isolated S adatom on the bare InP(110) surface | r2SCAN+rVV10 (remark: probably depends on the cell's size) | distance to the nearest P atom (at its lowest site): 2.07 Å | height above the clean surface's outermost atom (at its lowest site): 0.87 Å | Bader charge (at its lowest site): -0.76 e | magnitude of its Hirshfeld spin moment (at its lowest site): 0.00 μB